Simulation summary

compound  symmetry  theory  shear modulus [GPa]  Young's modulus [GPa]  measured
HfZn3  Pm-3m  DFT (r2SCAN)  40  108  -
phenacite-type LiZnAsO4  -  r²SCAN+rVV10  26  71  -
Ti4CuAg  P4/mmm  DFT (r2SCAN)  53  140  -
La2PdO4  Cmce  DFT (r2SCAN)  32  89  -
chalcopyrite ZnSnAs2  -  DFT (r2SCAN)  36  90  Young's modulus = 97.7 GPa
Co3InSnS2  R-3m  DFT (r2SCAN)  72  178  -
Ti7VN8  Fm-3m  DFT-PBEsol  201  495  -
Mg2IrO4  C222_1  DFT (r2SCAN)  62  166  -
In5P3S3  Cm  r²SCAN+rVV10  22  57  -
Ag2HgSiSe3S  Cm  DFT (r2SCAN)  12  34  -
LiSr2NH2  Pnma  DFT (r2SCAN)  22  54  -
La6Rh3Pd  P2_1/m  DFT-PBEsol  13  35  -
Sr3Sc2O6  I4/mmm  DFT (r2SCAN)  55  141  -
NaSr8Mn15Sb16  Cm  r²SCAN+rVV10  24  61  -
Heusler LiAg2Sn  -  DFT (r2SCAN)  20  55  -
RbSbF6  R-3  r²SCAN+rVV10  13  32  -
RuB  P-6m2  r²SCAN+rVV10  197  493  -
Zn3BeO4  I-42m  r²SCAN+rVV10  60  161  -
CaSb2O6  P4_2/mnm  r²SCAN+rVV10  80  208  -
CuCd24Zn7O32  Cm  DFT (r2SCAN)  20  57  -
TiTa2  P42/mnm  DFT (r2SCAN)  40  112  -
pyrochlore Ca2Sb2O7  -  DFT (r2SCAN)  105  259  -
spinel Ni3S4  -  r²SCAN+rVV10  52  136  -
beta-GaS  P63/mmc  r²SCAN+D4  22  54  -